| formula | symmetry | functional | result |
|---|---|---|---|
| Rb₂PdBr₄Cl₂ | I4/mmm | r²SCAN+rVV10 | me* 0.52 mₑ |
| Pb₃Ho₂Sn₃S₁₂ | Pmc2₁ | r²SCAN shifted to the HSE06 gap | refractive index in the long-wavelength limit 2.91; ε∞ 8.44; refractive index n (λ = 589 nm) 3.30; zero-frequency electronic birefringence Δn(0) 0.058; birefringence at 589 nm 0.174; photon energy hν at the 1 per micron onset of direct absorption 1.91 eV |
| Sr₆Ga₂RuO₁₂ | C2/m | DFT-r2SCAN | principal component of the electric field gradient at the gallium site -4.19 ×10²¹ V/m²; EFG asymmetry parameter η at the Ga site 0.30; magnitude of the Ga quadrupole coupling constant 17.3 MHz; position of the highest-frequency peak in the gallium NQR spectrum 8.79 MHz; principal component of the electric field gradient at the ruthenium site -11.5 ×10²¹ V/m²; EFG asymmetry parameter η at the Ru site 0.50 |
| Ag2MgInS4 | I-4 | DFT-r2SCAN | silver 4d occupation number per atom 9.7; occupied Ag 4d band centre relative to EF -3.10 eV; indium 5s occupation number per atom 0.9; occupied In 5s band centre relative to EF -6.56 eV; indium 5p occupation number per atom 1.6; sulfur 3p occupation number per atom 4.9 |
| Sr₃Mn₂Sn₇ | Cmmm | DFT-r2SCAN | formation energy per atom -0.40 eV/atom |
| BePuF₅ | C2/c | DFT-HSE06 | calculated band gap 3.86 eV |
| V₄Fe₅Ga | P4/mmm | DFT-r2SCAN | shear modulus of elasticity 92.4 GPa; tensile modulus 218 GPa; Poisson ratio 0.18; mass density 7.37 g/cm³; bulk modulus 114 GPa; universal anisotropy index (5G_V/GR + KV/KR − 6) 0.11 |
| Cu₄PtO₅ | P2/m | r²SCAN+U | average volume of copper atoms by Bader partitioning 10.8 Å3; average volume of platinum atoms by Bader partitioning 15.8 Å3; average volume of oxygen atoms by Bader partitioning 10.7 Å3 |
| CaNiFeO(PO4)2 | Pnma | r²SCAN+U | calculated Eg (direct) 0.76 eV |
| CdWF₆ | C2/m | r²SCAN+U+rVV10 | μ_W 0.91 Bohr magnetons |
| ordered W₀.₅Mo₀.₅O₃ | R3m | DFT-r2SCAN | mass density 5.54 g/cm³ |
| K₂MnCl₄·2H₂O | I4̄2m | r²SCAN+U | VB1–VB2 splitting in the spin channel of the VBM 0.49 eV |
| Ag₈Sb | I4/mmm | DFT-r2SCAN | incompressibility 96 GPa |
| PtAg₂Au₅ | Pbam | DFT-r2SCAN | ⟨q_Bader⟩(Pt) -0.21 e; ⟨q_Bader⟩(Ag) 0.31 e; ⟨q_Bader⟩(Au) -0.08 e |
| C2H10Cl2N2 | P21/c | DFT-HSE06 | calculated band gap 6.82 eV |
| PdPt2Zn8 | Immm | DFT-r2SCAN | second-order elastic constant C11 195 GPa; second-order elastic constant C12 109 GPa; second-order elastic constant C13 136 GPa; second-order elastic constant C22 145 GPa; second-order elastic constant C23 115 GPa; second-order elastic constant C33 143 GPa |
| WNi₄Ir | F4̄3m | DFT-r2SCAN | ⟨q_Bader⟩(W) 1.07 e; ⟨q_Bader⟩(Ni) -0.09 e; ⟨q_Bader⟩(Ir) -0.69 e |
| La₄Al₃Sn | Pmm2 | DFT-r2SCAN | Al–Al nearest-neighbor distance 2.68 Å; closest Al–Sn contact distance 2.78 Å; closest La–Al contact distance 3.33 Å; closest La–Sn contact distance 3.33 Å |
| Sc₂AsS | R3̄m | DFT-r2SCAN | ⟨q_Bader⟩(Sc) 1.66 e; ⟨q_Bader⟩(As) -1.77 e; ⟨q_Bader⟩(S) -1.55 e |
| ScZr2TiN4 | P2/m | DFT-r2SCAN | interband contribution to ε2 at 0.5 eV 50; interband contribution to ε2 at 0.75 eV 16; interband contribution to ε2 at 1 eV 6.9; interband contribution to ε2 at 1.25 eV 3.8; interband contribution to ε2 at 1.5 eV 2.6; interband contribution to ε2 at 2 eV 1.6 |
| Ni₄IrPt₄ | I4/mmm | DFT-r2SCAN | mean atomic volume 13.3 Å3/atom |
| Li₂Mg₂NiIrSn₂ | P4̄m2 | DFT-r2SCAN | color coordinate L* 69; redness (a*) 4; CIE b* 8; C* (CIELAB color) 9 |
| Ba₂Mg₄AgGe₃ | P4̄m2 | DFT-r2SCAN | average imaginary part of the interband relative permittivity (800–2500 nm) 17 |
| SrMg₃Cu₂ | P6/mmm | DFT-r2SCAN | mean atomic volume 22.1 Å3/atom |